First-principles data

When aqueous-phase [Ru(C₂O₄)₂(H₂O)₂]− (octahedral, doublet, ligand bound by 4 carboxyl O; ligand, in any protonation state: oxalate) is calculated with B3LYP-D4/C-PCM with no outer waters, the Ru–O(carboxy) bond length, shortest is 2.011 Å, the length of the longest ruthenium–carboxyl oxygen bond is 2.049 Å and the Ru–OH2 bond length is 2.096 Å.

When cobalt substituting for aluminum (Co_Al) in Al₃Ti (titanium trialuminide) [I4/mmm, No. 139] (Al site, Wyckoff position 4d, Al3Ti-type (D0_22)) is calculated with RPBE (remark: not checked against measurements; it's magnetic in only some functionals), the defect formation energy relative to the lowest-energy Co site at the Al-rich limit where a native defect becomes spontaneous is 1.67 eV, the defect formation energy relative to the lowest-energy Co site at the Ti-rich limit where a native defect becomes spontaneous is 0.00 eV and the formation energy relative to the most stable Co site, at the midpoint of the chemical potential range is 0.47 eV.

When an O vacancy holding one H in amorphous In-Sn-Zn oxide (In:Sn:Zn = 3:1:2) (mean over sites) is calculated with r2SCAN + transition-state theory (remark: a learned potential made the glass; not checked against measurements; in r2SCAN it would probably ionise first at some sites), the log10(rate/s⁻¹) at T = 100 °C, metal-bound H hopping to another metal by the lowest-barrier path, charge +1 is -6.3, the log10(rate/s⁻¹) at T = 250 °C, metal-bound H hopping to another metal by the lowest-barrier path, charge +1 is -0.7 and the log10(rate/s⁻¹) at T = 400 °C, metal-bound H hopping to another metal by the lowest-barrier path, charge +1 is 2.4.

When an isolated pair of neutral Al and Pd atoms (lowest electronic state found, relative to the separate atoms) is calculated with scalar-relativistic LDA (remark: not checked against measurements), the two-body interaction energy at 0.5 Å separation is 1126.7 eV, the two-body interaction energy at 0.6 Å separation is 640.2 eV, the two-body interaction energy at 0.7 Å separation is 386.5 eV, the two-body interaction energy at 0.8 Å separation is 241.7 eV, the two-body interaction energy at 0.9 Å separation is 152.6 eV and the two-body interaction energy at 1 Å separation is 94.54 eV.

We ran PBE0-D3(BJ) on the gas-phase reaction Si(nPr)Cl3 + H2O → SiCl3(OH) + C3H8 and found that its reaction enthalpy change, ΔH_rxn (298 K) is -79.1 kJ mol⁻¹ and its ΔS_rxn at 298 K and 1 bar is 19 J/(mol K).

When the reaction Ru(tmm)(CO)3 → Ru(tmm)(CO)2* + CO (Ru(tmm)(CO)3 = tricarbonyl(trimethylenemethane)ruthenium) at a full inhibitor layer of butylamine (bound by BuNH2 → C4H11N*; 1.7 per nm²), less one molecule per cell, on NH₂/NH-terminated amorphous Si₃N₄ (4.3 NH₂/nm², 4.3 NH/nm²) (surface cell area 1.16 nm², p = 10 Pa) is calculated with transition-state theory on HSE06-D3(BJ)//r2SCAN+rVV10 (remark: not checked against measurements; a lower path may exist; an unconfirmed saddle; its edge-sharing tetrahedra may be unusually reactive; one patch of a glass that a learned potential made; other bonds change too; the slab has a lower form; the top may be a constrained point on the way into the layer; with estimated vibrations), the log10 of the net turnover frequency in s⁻¹ at 150 °C, neglecting competing reactions is -10.9, the log10 of the net turnover frequency in s⁻¹ at 250 °C, neglecting competing reactions is -8.9 and the log10 of the net turnover frequency in s⁻¹ at 350 °C, neglecting competing reactions is -7.5.

When TiSi2-type titanium digermanide (averaged over crystallographic orientations, no grain boundaries, Fuchs-Sondheimer p = 0, c > b > a) is calculated with RPBE + a Boltzmann size-effect model (remark: not checked against measurements; its bulk resistivity comes from a calculation that missed its lab check), the 295 K resistivity of a square nanowire, 5 nm × 5 nm cross-section is 45.3 micro-ohm cm, the 295 K resistivity of a square nanowire, 10 nm × 10 nm cross-section is 30.5 micro-ohm cm, the 295 K resistivity of a square nanowire, 20 nm × 20 nm cross-section is 22.9 micro-ohm cm and the 295 K resistivity of a square nanowire, 50 nm × 50 nm cross-section is 18.6 micro-ohm cm.

When the reactant complex of the gas-phase reaction Hf(CH3)2Cp2 + Si(OH)2(OSiH3)2 → Hf(OSi(OH)(OSiH3)2)(CH3)Cp2 + CH4 (singlet; second reactant: a molecular model of a geminal silanol; surface modeled: silica) is calculated with ωB97X-D3(BJ), the d(H–C) for the bond formed by the reaction is 2.15 Å and the H-C Mayer bond order (bond formed by the reaction) is 0.09.

When EtCOOH adsorbed on Si0.5Ge0.5(100)-(2×1), with one H on each dimer atom (coverage 0.82 per nm², reacted: C3H7O2 (with H from the surface, on Si)) is calculated with rev-vdW-DF2//r2SCAN+rVV10 (remark: not checked against measurements; one random arrangement of the alloy; other products may be lower), the E_ads for reactive adsorption from the gas phase (negative if exothermic) is -1.05 eV.

When SiMe3(NMe2) adsorbed on fluorinated monoclinic ZrO2(-111), with 18.0 F per nm² (adsorbed as the whole molecule, 0.75 per square nanometre) is calculated with RPBE-D3//r2SCAN+rVV10 (remark: not checked against measurements; the surface is metastable, as it has a lower form; a bond of the surface opens), the adsorption energy E_ads (negative = exothermic) is -0.60 eV.

We ran HSE06 (partly with r2SCAN force constants) + T-matrix and Boltzmann transport on sulfur substituting for phosphorus (S_P) in zinc-blende indium monophosphide [F4̄3m, No. 216] (+1 charge state, excluding phonon scattering by free carriers) (remark: the same calculation in r2SCAN missed its lab check on dopants that give free carriers; the defect's scattering is probably a little low) and found that its concentration of defects at which the phonon thermal conductivity at 300 K falls by 10% is 2.1e+19 cm^-3 and its concentration of defects at which the phonon thermal conductivity at 300 K falls by 50% is 3.2e+20 cm^-3.

When the initial uptake of MoCl5 after the inhibitor (dimethylamino)trimethylsilane (100 Pa; a full layer wherever it stays) on bare C54-TiSi₂(001) substrate against an amorphous SiO₂ substrate with 4.1 × 10¹⁴ OH/cm² (precursor supplied at 10 Pa) is calculated with transition-state theory on r2SCAN+rVV10 (no better than guessing on published processes) (remark: this method missed its lab check on sticking probabilities; first steps on ideal surfaces, not a film's selectivity; one patch of a glass that a learned potential made; the slab has a lower form; this approach missed its lab check on selectivity), the base-10 logarithm of the TiSi₂(001)-to-SiO₂ uptake rate ratio at 250 °C is 16.2.

When the reaction CHC(C)OH* → CHC(C)O* + H* on Cu(111) is calculated with harmonic transition-state theory on RPBE//rev-vdW-DF2, the log10(k_f/s⁻¹) at 200 °C is -2.6, the log10(k_f/s⁻¹) at 300 °C is 0.2, the log10(k_f/s⁻¹) at 400 °C is 2.2 and the log₁₀(k_−1/s⁻¹), reverse step, per site with θ = 1 for each reacting adsorbate, T = 300 °C is 4.5.

When the band of the Si-H stretch of SiH bonded to three Si (one mode per cell) at the reacting site before the step H* + Cl* → HCl(g) (at neighbouring atoms of two dimers in one row (Si-H and Ge-Cl)) on otherwise clean Si(001)-(2×1) surface (cell area 2.4 nm²) is calculated with PBEsol, the band position (harmonic approximation) is 2107 cm⁻¹.

When the gas-phase reaction TeHMe → TeH + Me is calculated with a collision-limit estimate on ωB97M(2)//PBE0-D3(BJ) (remark: not checked against measurements; spin-orbit coupling is treated only roughly), the upper bound on log10(k∞/s⁻¹) at 200 °C is -8.1, the upper bound on log10(k∞/s⁻¹) at 300 °C is -3.7 and the upper bound on log10(k∞/s⁻¹) at 400 °C is -0.7.

When a C atom (bonded to 3 H and C; one of 2 alike) of intact adsorbed 3-hexyne on bare TiN(100) (coverage 0.86 per nm²) is calculated with PBEsol ΔSCF on r2SCAN+rVV10 geometries (remark: its lab check passed, but had no case like this; a bond of the surface opens; the hole is probably overscreened in this small cell), the BE(C 1s) relative to the Fermi edge with single-line experimental calibration is 285.59 eV.

When MoO(NH)(OH)Cl₂(ads) on β-Mo₂N(001) (Mo/N-term.) is calculated with r2SCAN+rVV10//rev-vdW-DF2 (remark: the same calculation in rev-vdW-DF2 missed its lab check), the formation energy with Mo(s), HCl(g), NH₃(g), H₂O(g) and H₂(g) as reference species is -6.36 eV.

We ran r²SCAN on Ge (Fd-3m) with N on 3.12% of the Ge sites (1.4×10²¹ cm⁻³) (periodic array of neutral dopants, at the undoped r2SCAN lattice, no spin-orbit coupling, conduction band edge taken at L) (remark: not checked against measurements) and found that its E_V(doped) − E_V(undoped) with the host cores aligned is -0.148 eV, its fraction of spectral weight preserved at the valence band edge is 86 % and its N contribution to the valence band maximum is 3.5 %.

When the reaction Si(OH)(OtBu)3 → C12H27O4Si* + H* (by O-H scission; Si(OH)(OtBu)3 = tris(tert-butoxy)(hydroxy)silane) on bare Mo(110) surface (1.12 nm² supercell) is calculated with r2SCAN+rVV10 (remark: this method missed its lab check on barriers; crowded by its periodic images; the adsorbed molecule has a nearly broken bond), the transition-state energy relative to the adsorbed state is 0.34 eV.

When the aqueous cleavage of the Si-H bond of Si(OSiH3)3-H (a cluster model of silicon's native oxide) by HF with H3O⁺ (3 more waters included explicitly, 1 mol dm⁻³ etchant with its components already associated, proceeds associatively) is calculated with ωB97M-V/SMD//B3LYP-D4 (remark: this method missed its lab check), the gas-phase electronic energy term in the Gibbs free energy barrier ΔG‡ at 25 °C is 23.5 kJ mol⁻¹, the implicit solvation contribution to the free energy barrier at 25 °C is 0.8 kJ mol⁻¹, the zero-point energy contribution to the Gibbs free energy of activation at 25 °C is 11.7 kJ mol⁻¹, the thermal enthalpy contribution to the Gibbs free energy of activation at 25 °C is -1.9 kJ mol⁻¹ and the -TΔS term in the Gibbs free energy barrier at 25 °C is 63.2 kJ mol⁻¹.

When the gas-phase reaction [Nb(OH)5]2 → 2 Nb(OH)5 is calculated with a collision-limit estimate on ωB97M-V//PBE0-D3(BJ) (remark: not checked against measurements), the upper bound on log10(k∞/s⁻¹) at 200 °C is 6.6, the upper bound on log10(k∞/s⁻¹) at 300 °C is 9.2 and the upper bound on log10(k∞/s⁻¹) at 400 °C is 11.0.

When dissociative ionization of gaseous AlHCl₂ into AlHCl + Cl⁺ + 2 e⁻ by electron impact is calculated with ωB97M-V//ωB97X-D3(BJ) (remark: not checked against measurements), the thermodynamic energy threshold E_thr at 0 K is 18.10 eV.

We ran harmonic transition-state theory on rev-vdW-DF2 on Ru(acac)3(ad) + O(ad) → Ru(CH₃C(O)CHC(CH₂)O)(acac)2(ad) + OH(ad) at the ruthenium (101̄5) surface (acac: acetylacetonate) (remark: this method missed its lab check on barriers) and found that its log10 k_fwd (s⁻¹ per site, unit coverages) at 200 °C is 1.1, its log10 k_fwd (s⁻¹ per site, unit coverages) at 300 °C is 2.9, its log10 k_fwd (s⁻¹ per site, unit coverages) at 400 °C is 4.1 and its log₁₀(k_−1/s⁻¹), reverse step, per site with θ = 1 for each reacting adsorbate, T = 300 °C is -1.2.

We ran B2GP-PLYP-D3(BJ)//ωB97X-D3(BJ) on the reaction RhH(CO)₄(g) + e⁻ → RhH(CO)₃⁻(g) + CO(g) (remark: not checked against measurements) and found that its thermodynamic energy threshold E_thr at 0 K is -0.43 eV.

When vanadium substituting for magnesium in periclase (magnesium monoxide) is calculated with HSE06 (remark: this method missed its lab check), the most positive stable charge state is 3 e and the q_min (lowest stable charge state) is 0.00 e.

We ran rev-vdW-DF2 on pseudomorphic Ni on Ag(111) (remark: the same calculation in r2SCAN+rVV10 missed its lab check on wetting) and found that its ΔE per atom for adding monolayer 1 from unstrained bulk metal (< 0 for wetting) is 1.11 eV, its formation energy per atom of monolayer 2 relative to the unstrained bulk metal is 0.31 eV, its formation energy per atom of monolayer 3 relative to the unstrained bulk metal is 0.45 eV, its first-monolayer wetting energy per unit area relative to the bulk metal (negative = wetting) is 2.43 J/m² and its E_buried − E_overlayer per film atom, for the first monolayer under the top substrate layer is -0.44 eV.

We ran r²SCAN on interstitial H near the interface of Si4O5N2 on Si(001) (1.3 Å into the Si from interface 1, bonded to 1 Si at charge +1, bonded to 1 Si at charge -1, Fermi level at the VBM of Si, against H2 molecules) (remark: one site in one model; a lower state of another sort isn't counted; not checked against measurements) and found that its ΔH_f (q = 0) is 1.06 eV.

We ran PBE0-D3(BJ)//ωB97X-D3(BJ) on the gas-phase ion-pair formation e⁻ + AsPhCl2 → AsCl2⁻ + Ph⁺ + e⁻ (remark: not checked against measurements; a ground state's spin is unsure) and found that its thermodynamic energy threshold E_thr at 0 K is 9.61 eV.

We ran PBEsol on W-site Sb impurity at the edge dislocation (b = 1/2⟨111⟩) in W (wolfram) [Im3̄m, No. 229] (b = 1/2⟨111⟩, line direction ⟨112⟩, slip plane (110), defect spacing of 7.7 Å along the line) and found that its nearest-neighbor distance of Sb in the bulk is 2.78 Å and its Lowdin charge of Sb, bulk is 0.11 e.

When a gallium vacancy (V_Ga) in monoclinic gallium sesquioxide (4-coordinate Ga site, mean Ga–O bond length 1.84 Å, spin-only moments 2 μB (charge +1) and 1 μB (charge 0)) is calculated with HSE06 (remark: the same atoms are lower as another defect; one charge is never the lowest (negative U)), the configuration-coordinate difference ΔQ between the q = +1 and q = 0 equilibrium geometries is 3.17 amu^½ Å and the largest single-atom relaxation between charge states +1 and 0 is 0.29 Å.

When a Ga atom (bonded to 5 O; 3.21 Å from the defect) at an O vacancy holding one H (charge -1; as H on metal; the missing O was bonded to 1 In and 2 Ga; nearest metals Ga at 2.0 Å, In at 2.1 Å, Ga at 2.2 Å, Ga at 2.6 Å and Ga at 3.4 Å) in amorphous mixed oxide of indium, gallium and zinc in the atomic proportions 2:3:1 is calculated with r²SCAN (remark: not checked against measurements; a learned potential made the glass; it may ionize in a larger cell; metals trap two of the electrons, and in HSE06 such forms are almost never as stable as charge +1; without the cell's charged background, about 0.2 eV higher per unit of positive charge; with the core hole its sign may differ), the ΔE_B(Ga 1s, initial state) with respect to the pristine-film Ga average is -0.20 eV and the Ga 1s binding energy shift without final-state effects, relative to the same atom in the absence of the defect is 0.14 eV.

When the reaction Ni(tmeda)Cl2* → Ni(tmeda)Cl* + Cl* on Ni-terminated δ-Ni2Si(100) (axes b < a < c) (tmeda: tetramethylethylenediamine) is calculated with harmonic transition-state theory on optB88-vdW//rev-vdW-DF2 (remark: the same calculation in rev-vdW-DF2 missed its lab check on barriers), the log10(k_f/s⁻¹) at 200 °C is 10.6, the log10(k_f/s⁻¹) at 300 °C is 11.1, the log10(k_f/s⁻¹) at 400 °C is 11.5, the log₁₀(k_−1/s⁻¹), reverse step, per site with θ = 1 for each reacting adsorbate, T = 300 °C is 0.2 and the log10 of the reaction probability per gas-surface collision at 300 °C is 0.0.